DFT results

With r2SCAN+rVV10 with HSE06 band edges, we obtain for GeS monolayer/IrTe₂ (remark: this method failed a lab check: a barrier's change between two contacts, against spectra) an n-type barrier height of 1.67 eV and a p-type barrier height of 0.728 eV. With r2SCAN+rVV10 with HSE06 band edges, we obtain for ZrS₂ monolayer/Ti₃C₂Cl₂ (remark: this method failed a lab check: a barrier's change between two contacts, against spectra) an n-type barrier height of 0.257 eV and a p-type barrier height of 1.73 eV. With r2SCAN+rVV10 with HSE06 band edges, we obtain for HoAs (100) on HfPdSn (100) (remark: this method failed a lab check: a barrier's change between two metals on one substrate; 4f levels left out) an n-type barrier height of 0.287 eV and a p-type barrier height of 0.294 eV. With r2SCAN+rVV10 with HSE06 band edges, we obtain for Zr (0001) on hexagonal MoS₂ (0001) (remark: this method failed a lab check: a barrier's change between two metals on one substrate) an n-type barrier height of 0.687 eV and a p-type barrier height of 0.759 eV. With r2SCAN+rVV10 with HSE06 band edges, we obtain for Pt (111) on FeP₂ (010), fit 3 (remark: this method failed a lab check: a barrier's change between two metals on one substrate) an n-type barrier height of 0.416 eV and a p-type barrier height of 1.20 eV. Calculations on CuAl (112̄) on ScPdSb (110) with r2SCAN+rVV10 with HSE06 band edges (remark: this method failed a lab check: a barrier's change between two metals on one substrate) yield an n-type barrier height of 0.325 eV and a p-type barrier height of 0.0748 eV. Calculations on MoGe₂ (001) on InGaSb₂ (100) [zincblende (110)] with r2SCAN+rVV10 with HSE06 band edges (remark: this method failed a lab check: a barrier's change between two metals on one substrate) yield an n-type barrier height of -0.0847 eV and a p-type barrier height of 0.197 eV. With r2SCAN+rVV10 with HSE06 band edges, we obtain for ThN (100) on SnO (001) (remark: this method failed a lab check: a barrier's change between two metals on one substrate) an n-type barrier height of -0.335 eV and a p-type barrier height of 0.578 eV. With r2SCAN+rVV10 with HSE06 band edges, we obtain for ScB₂ (112̄0) on MoO₃ (100) (remark: this method failed a lab check: a barrier's change between two metals on one substrate) an n-type barrier height of 0.205 eV and a p-type barrier height of 3.00 eV. Calculations on Pd (110) on Mg₂GeO₄ (110) with r2SCAN+rVV10 with HSE06 band edges (remark: this method failed a lab check: a barrier's change between two metals on one substrate) yield an n-type barrier height of 2.28 eV and a p-type barrier height of 2.97 eV. With r2SCAN with HSE06 band edges, we obtain for PdIn on BeTe(001) (remark: this method failed a lab check: a barrier's change between two contacts on one III–V crystal; this method failed a lab check: a barrier's change between two nitrides or other such compounds on Si or Ge) an n-type barrier height of 1.76 eV and a p-type barrier height of 0.646 eV. Calculations on a film of Au on Si (001) with r2SCAN with HSE06 band edges yield an n-type barrier height of 0.733 eV and a p-type barrier height of 0.386 eV. As measured, Au on Si has a Schottky barrier for electrons of 0.8 eV (n-type, evaporated or deposited metal film contact, I-V and C-V) and a Schottky barrier for holes of 0.34 eV ((111) face, p-type, substrate heated during metal deposition, I-V).